Simulation summary

formula & symmetry & functional & remark & total magnetic moment per atom [μ_B/atom] \\
\hline
Rb₂PtCl₄F₂ & I4/mmm, no. 139 & r²SCAN+rVV10 & - & 0.0 \\
KNi₂P & Pmmn, no. 59 & DFT (PBE) & - & 0.0 \\
paramelaconite (Cu₄O₃) & - & r2SCAN meta-GGA & - & 0.0 \\
YIrGe & Pnma & r2SCAN meta-GGA & - & 0.0 \\
Rb₂AgAsSe₄ & Fddd, no. 70 & DFT (PBE) & - & 0.0 \\
Cs₃Ca₂H₆ & I4/mmm, no. 139 & DFT (PBE) & - & 0.0 \\
ZnSb₂Te₄ & Fd-3m, no. 227 & r2SCAN meta-GGA & - & 0.0 \\
hcp zinc & P6₃/mmc, no. 194 & r2SCAN meta-GGA & - & 0.0 \\
FeNbO3 & Pnma & r²SCAN+U & - & 0.6 \\
LaCrSiN & P4/nmm, no. 129 & r2SCAN meta-GGA & - & 0.0 \\
Rb2SnSi2O7 & R-3m & DFT (PBE) & - & 0.0 \\
Tl₇V₂O₂Cl₉ & Pmmm, no. 47 & r²SCAN+U+rVV10 & the magnetic order is undecided & 0.2 \\
NaMn₃O₄ & I-4, no. 82 & r²SCAN+U & - & 0.0 \\
FeAlF6 & R-3 & r²SCAN+U & - & 0.0 \\
Cs₃FeF₅ & C2/c, no. 15 & r²SCAN+U & - & 0.0 \\
α-BiBO & - & rev-vdW-DF2 & - & 0.0 \\
barium zincate & P3₁21, no. 152 & r2SCAN meta-GGA & - & 0.0 \\
FeCrO₃ & R3c, no. 161 & HSE06 hybrid DFT & - & 0.0 \\
Ti3W2Si3 & P63/mcm & DFT (PBE) & - & 0.0 \\
AgAuF₆ & I4₁/acd, no. 142 & r²SCAN+rVV10 & - & 0.0 \\
BiNbSe₂Br₅ & F222, no. 22 & r²SCAN+D4 & - & 0.0 \\
platinum tetrabromide & P2₁/c, no. 14 & r²SCAN+rVV10 & - & 0.0 \\
Mg₅Be₃B₁₂ & P2/m, no. 10 & DFT (PBE) & - & 0.0 \\
Na₅Cu₂Cl₈ & Immm, no. 71 & r²SCAN+rVV10 & - & 0.1 \\